Q: What does HSE06+D3 give for BiS2 in C2/m?
A: The V/N is 22 A^3/atom.

Q: What does r2SCAN+U give for Ni2GeO4 in Fd-3m?
A: The mean free path at which the normalized cumulative κph reaches 0.5 at 600 K in r²SCAN+U BTE calculations is 66.8 nm and the four-phonon scattering fraction for heat-carrying modes at 600 K from the Boltzmann transport equation with r2SCAN+U is 7.0 %.

Task: estimate the r2SCAN result for BS3Y4 in Cmmm, orthorhombic.
Answer: r2SCAN resistivity of a square wire of width 8 nm at 300 K, including any spin-orbit correction 42.6 micro-ohm cm, Drude relaxation time at 300 K 15.8 fs, phonon contribution to the resistivity at 77 K from Ziman's formula with the r2SCAN functional and any spin-orbit coupling (SOC) correction 2.70 micro-ohm cm, r2SCAN plasma frequency 3.63 eV, temperature coefficient of the phonon-limited resistivity at 300 K (r2SCAN, with any spin-orbit correction) 0.399 % per K and resistivity along the most resistive direction divided by that along the least resistive (r²SCAN, any spin-orbit correction included) 1.04

Task: estimate the r2SCAN, with a core hole result for Ag6Al6Na in Immm, orthorhombic.
Answer: average Al 2p3/2 binding energy (core-hole method) 72.80 eV and site-to-site spread in Al 2p3/2 binding energy (max − min) 0.03 eV

Q: What does r2SCAN give for Cs2NdO15P5 in Cc, monoclinic?
A: The K0 is 60 GPa.

Q: What does HSE06 give for AgCd2InS4 in Pmn21, orthorhombic (temperature: 300)?
A: The highest principal lattice thermal conductivity at 300 K from the Peierls–Boltzmann equation with the HSE06 hybrid functional is 3.84 W/(m K), the directionally averaged lattice thermal conductivity κL of the isotopically pure crystal at 300 K from the HSE06 phonon BTE is 3.57 W/(m K), the τ_4ph⁻¹/τ_tot⁻¹ for heat-carrying phonons at T = 300 K (HSE06, Boltzmann equation) is 29.3 %, the phonon MFP at 50% of cumulative κL at 300 K from the HSE06 Boltzmann transport equation is 157.7 nm, the lattice thermal conductivity κa at 300 K (Boltzmann transport, HSE06 hybrid functional) is 3.35 W/(m K) and the κph,b (300 K, HSE06 BTE) is 3.44 W/(m K).

Q: What does DD-r2SCANH with spin-orbit coupling give for La2Si3O9 in P63/m?
A: The bandgap difference (lowest direct − fundamental, DD-r2SCANH) is 0.24 eV.

Task: estimate the r2SCAN result for Ca2CuLiN2 in P42/mnm, tetragonal.
Answer: G-modulus 45 GPa and Young modulus 115 GPa

Q: What does r2SCAN give for Mg3Te4Zn in I-42m, tetragonal (temperature: 300)?
A: The largest eigenvalue of κ_lat (r2SCAN, phonon BTE, T = 300 K) is 12.16 W/(m K), the lattice contribution to the thermal conductivity at 300 K (directional average, single isotope per element, r2SCAN + BTE) is 12.56 W/(m K), the τ_4ph⁻¹/τ_tot⁻¹ for heat-carrying modes (r2SCAN-BTE, T = 300 K) is 17.1 %, the mean free path above which phonons carry half of the heat at 300 K (Boltzmann transport, r²SCAN) is 234.8 nm, the lattice thermal conductivity along the a axis at 300 K from the Boltzmann transport equation with r2SCAN is 12.16 W/(m K) and the lattice contribution to the thermal conductivity along b at 300 K (Boltzmann transport, r2SCAN meta-GGA) is 12.16 W/(m K).

Q: What does r2SCAN give for Hf5Sn3B in P63/mcm?
A: The enthalpy of formation is -0.6 eV atom⁻¹.

Q: What does r2SCAN+rVV10 give for Cu2Te2Tl in I4/mmm, tetragonal?
A: The V/N is 24 A^3/atom.

Task: estimate the r2SCAN+rVV10 result for the (013) surface of Li3Cd2In3 in Immm.
Answer: electron work function 3.4 eV